Simulation summary

monoclinic NbSnTe₂SSe [Pm] was studied in LAK (remark: doubtful: it includes the strain energy of another functional's geometry), where its E_mix (ref. NbSnS₃Se and NbSnTe₃Se, both Pm) equals 3.381 meV atom⁻¹. Within LDA, Nb2Sn2Te5SSe2 [Cm] (remark: doubtful: it includes the strain energy of another functional's geometry) is found to have an E_mix (ref. NbSnS₃Se and NbSnTe₃Se, both Pm) of 10.35 meV atom⁻¹.